First-principles data

stannite SnCdCu2S4
functional: r2SCAN
lowest formation energy of an AB + BA antisite defect pair: 0.26 eV